| Crystal | Symmetry | System | Functional | Calculated Eg [eV] |
|---|---|---|---|---|
| TiNBr | R-3m | +1.5% biaxial strain in the (0001) plane, other dimensions held | HSE06+D3(BJ) | 1.5 |
| C2H6Hg2O6S2 | C2/c, no. 15 | under 4.5 GPa pressure | HSE06+D3(BJ) | 4.3 |
| MgPbSnSe3 | P3m1, no. 156 | - | evGW0@r²SCAN | 0.5 |
| Na2O | R-3m, no. 166 | - | CAM-B3LYP | 5.4 |
| PtSeO4 | Cmcm, no. 63 | under 5 GPa pressure | GW (G0W0 from HSE06) | 2.1 |
| Pt2Al3 | P-3m1, no. 164 | +2.4% [0001] uniaxial strain, lateral dimensions fixed | HSE06 | 0.0 |
| ordered SrSe0.25Te0.75 | Cmmm, no. 65 | +2.4% uniaxial strain parallel to [100] | MVS | 2.4 |
| ordered Sn0.5Ge0.5Se | P4/mmm, no. 123 | - | LDA | 0.0 |